Simulation summary

| formula | system | theory | remark | E_rel with respect to F_ads [eV] |
|---|---|---|---|---|
| subsurface interstitial F under the Ru(10-10) surface | the most weakly bound atom of an adsorbed layer of 10.1 F atoms/nm² (7 per cell), with the others left on the surface, most stable site 2.15 to 4.3 Å deep | rev-vdW-DF2 | this method missed its lab check on pure metals | 5.71 |
| interstitial F beneath the Si-terminated C49-TiSi₂(021) surface | axes a < c < b, the most weakly bound atom of an adsorbed layer of 9.8 F atoms/nm² (8 per cell), with the others left on the surface, most stable site up to 2.37 Å deep | BEEF-vdW on rescaled rev-vdW-DF2 geometries | the same calculation in rev-vdW-DF2 missed its lab check on pure metals; the real surface would probably be partly covered by its own adatoms; a host atom moved far off its site; metastable, as a structure with a displaced host atom lies lower | 3.31 |
| subsurface F interstitial in Mo(111) | the most weakly bound atom of an adsorbed layer of 5.8 F atoms/nm² (3 per cell), with the others left on the surface, most stable site 2.15 to 4.3 Å deep | rev-vdW-DF2 | this method missed its lab check on pure metals; reference state: metastable, as a structure with another adatom moved lies lower | 5.38 |